AgZnInTe3 (C2221); r²SCAN+rVV10; theoretical bandgap energy: 0.82 eV